Calculated properties

Within PBE+D3(BJ), In6Ga2Se5S3 in P3m1 (-3% uniaxial strain along [1-100]) is found to have a lattice parameter a of 3.830 Å, a length of lattice vector c of 32.71 Å, a calculated density of 5.171 g/cm3, a ⟨dNN⟩ of 2.551 Å, a shortest bond length from Ga to its first coordination sphere of 2.490 Å and a longest Ga bond length in the first coordination shell of 2.627 Å.
Within PBEsol, an atomically thin sheet of BiSbSe3 (+4% biaxial strain in its plane) (remark: without LO-TO splitting) is found to have a top zone-centre optical mode of 178 cm⁻¹.
Within GW (G₀W₀@PBE), rhombohedral BaTiO3 in #160 is found to have a calculated bandgap of 4.2 eV. Experiment gives BaTiO3 (P4mm) a band gap of 3.1 eV (single crystal).
hcp Ag (+1.2% biaxial strain in the (10-10) plane) was studied in SCC-DFTB (tight binding), where its DOS within ~0.2 eV of EF equals 0.352 states/eV per atom, its mean Fermi velocity ⟨vF⟩ equals 11.25 10⁵ m/s, its elastic strain energy equals 1.957 meV atom⁻¹ and its average in-plane stress (σxx + σyy)/2 (tensile > 0) equals 0.998 GPa.
Within PBEsol, NbVN2 in P3m1 (remark: doubtful: the average over energy may be far from the value at the Fermi level itself, and can even change the other way) is found to have a DOS within ~0.2 eV of EF of 0.566 states/eV per atom.
Zn2SSe in #156 (-1.2% biaxial strain in the (0001) plane) was studied in PBEsol, where its εzz (z normal to the (0001) plane) equals 0.775 %.
Within PBEsol, TaNbC2 in #12 (R-3m order) is found to have a calculated density of 11.26 g/cm3 and a ⟨dNN⟩ of 2.216 Å.
Within PBE, a sheet of WTe2 is found to have a valence band maximum below the vacuum level of 4.6 eV.
Within LDA, GeSiC2 in #187 (remark: without LO-TO splitting) is found to have a top zone-centre optical mode of 958 cm⁻¹.
Within PBE, Ba3Ni4Si16 in #139 is found to have a magnetic moment of 0.0 μ_B/atom.
Within MACE-MPA-0 (machine-learned potential), Mo4FeCoB4 in #83 is found to have a mean atomic volume of 10 A^3/atom.
Mg3O2Se in #164 (on the lattice of Mg3O2S) was studied in SevenNet-0 (machine-learned potential), where its bulk modulus K equals 147 GPa.